Simulation summary

Formula	System	Functional	Remark	Closest bonding distance of adsorbate Cl to surface Hf [Å]	Largest change in d(Cl–Cl) from the free to the adsorbed molecule [Å]
adsorbed Cl2 on a fluorinated monoclinic HfO2 (-111) surface carrying 18.3 F atoms per nm²	molecular adsorbate, areal density 0.76 nm⁻²	r2SCAN+rVV10	the surface is metastable, as it has a lower form	3.35	0.003